DFT results

## Ag8CaGa8Mg15Te32 [I-4, no. 82]
HSEsol results
net spin moment: 0.00 μB per atom

## BiGdSe3 [R3m, no. 160]
r²SCAN results
ρ: 6.67 g/cc
E_compound − E_competing phases: 39 meV per atom
cohesive energy E_c: 4.03 eV atom⁻¹

## trigonal hafnium molybdate [P-3m1, no. 164]
HSE results
formation energy: -2.41 eV atom⁻¹

## CsBiF6 [R-3], (11-20) surface
r²SCAN results
E_vac − E_VBM: 10.03 eV

## As2Ga2Sr [P2/m, no. 10]
HSE results
net spin moment: 0.00 μB per atom

## AlN2Y3 [P6_3/mmc, no. 194]
r²SCAN results
ρ: 4.84 g/cc
E_compound − E_competing phases: 122 meV per atom
cohesive energy E_c: 5.62 eV atom⁻¹
total density of states (TDOS) at E_F: 0.34 per eV per atom

## zinc gallate spinel
r²SCAN results
net spin moment: 0.00 μB per atom

## (01-12)-oriented beta-strontium cyanamide surface
r²SCAN results
surface energy: 0.42 J m-2

## (10-10)-oriented GaHf5Sn3 surface [P6_3/mcm, no. 193]
r²SCAN results
r2SCAN energy change on adsorption of H2O without dissociation: -0.87 eV

## CaNH [I4mm]
r²SCAN results
volume: 11.7 A^3/atom

## MoSeTe [Pnma, no. 62]
r2SCAN+rVV10 results
K_0: 41 GPa

## cesium tetratitanate [C2/m, no. 12]
HSE results
volume: 15.1 A^3/atom